Computed values

[r2SCAN] pilsenite (Bi₄Te₃), Au on the Bi site (6-fold site), 1 in 16: substitution energy = 0.87 eV
[MACE-MPA-0 (machine-learned potential)] hexagonal RbAlPH (space group P6₃mc, #186), Si on the P site, 1 in 18: substitution energy = 1.87 eV
[LDA] SnGe2Si3N8 (space group Imm2), C substituting for N (next to 2 Ge and 2 Si), 1 in 16 (remark: doubtful: it includes the strain energy of another functional's geometry): substitution energy = 3.89 eV
[PBEsol] rhombohedral BaCu₄As₂ (space group R3̄m, #166), S on the As site, 1 in 8: substitution energy = -0.37 eV